Simulation summary

Compound	Space group	Functional	Density of states within about 0.4 eV of the Fermi energy [states/eV per atom]
VCr4Al	F-43m	r2SCAN+rVV10	0.532